Formula	System	Theory	Remark	Result
gaseous ZnPh	name: phenylzinc	CCSD(T)//ωB97X-D3(BJ)	not checked against measurements	IE_v 7.23 eV; AIE 7.11 eV; vertical first electron affinity 1.10 eV; electron affinity E(optimized neutral) − E(optimized anion) 1.20 eV; VDE (anion) 1.38 eV
gaseous ZrF(OH)3	name: fluorotrihydroxozirconium	r2SCAN-D4//ωB97X-D3(BJ)	not checked against measurements	IE_v 10.63 eV; AIE 10.40 eV